FePTe (P2₁/c, no. 14)
functional: HSEsol
calculated band gap Eg: 1.86 eV

δ1-molybdenum mononitride
functional: LDA
calculated band gap Eg: 0.00 eV
observed: MoN (phase not stated): band gap = 0 eV (a metal, no gap)

NiCdO₂ (Pmmm, no. 47), constrained to the MgNiO₂ lattice
functional: HSE06
calculated band gap Eg: 2.27 eV

ordered Cs₂SrCl₂I₀.₅Br₁.₅ (Amm2, no. 38)
functional: LDA
calculated band gap Eg: 3.85 eV

Co₂Fe (Cmmm, no. 65)
functional: GGA-PBEsol
remark: not the ground state
calculated band gap Eg: 0.00 eV

GaIn₅As₂Sb₄ (Pm, no. 6)
functional: HSE06
calculated band gap Eg: 0.00 eV

C₄H₂₀B₄Cl₂N₂O₆ (P1̄, no. 2)
functional: r2SCAN+rVV10
calculated band gap Eg: 4.32 eV

AgRh2CoAl4 (R-3m)
functional: LAK
calculated band gap Eg: 0.00 eV